unsupported monoclinic θ-Al2O3(100) film (C2/m, 6 cation layers), indexed on a 11.8 × 2.9 × 5.6 Å cell, 2×1 cell, with 1 H2O taken up on each face per 33 Å² cell by LDA on r2SCAN+rVV10 geometries (remark: not checked against measurements) → energy relative to the bulk α (corundum, R-3c) phase and free H2O at 0 K 202.1 meV per cation, energy of the crystal that it was cut from relative to the bulk α (corundum, R-3c) phase 127.8 meV per cation